When polar orthorhombic (Pca21) HfO2 with Mg on 3.12% of the cation sites and compensating vacancies on 1.56% of the O sites (stress-free, one quasi-random Hf31MgO63 cell) is calculated with PBEsol (remark: not checked against measurements), the lattice constant a is 5.221 Å, the lattice constant b is 5.015 Å and the lattice constant c is 5.053 Å.
We ran r2SCAN+rVV10 on sphalerite-structure Al₀.₇₅Sc₀.₂₅N:(Ca,Hf) with 2.08 at.% Ca and 2.08 at.% Hf relative to all cations (no applied stress, one SQS realization with cell contents Al₃₄Sc₁₂HfCaN₄₈) (remark: not checked against measurements) and found that its lattice constant a is 4.519 Å.
When Ba-doped rutile TiO₂ with 1 Ba replacing Ti and 1 O vacancy per 12 formula units (lowest-energy config. found, stress = 0, SG P1, ideal rutile axes, a ≤ b) is calculated with LDA (remark: not checked against measurements; the rutile cell is probably only metastable; the rutile cell is partly reconstructed; the rutile cell can't hold a distortion that may lower it), the lattice constant a is 4.565 Å, the lattice constant b is 4.702 Å, the lattice constant c is 2.926 Å, the volume per formula unit is 31.36 Å³ and the largest deviation of a cell angle from 90° is 2.4 degrees.
We ran RPBE on rocksalt SnAs (Fm3̄m) and found that its lattice constant a is 5.8544 Å. Experiment gives SnAs (Fm-3m) a = 5.69 Å (NaCl type (B1)).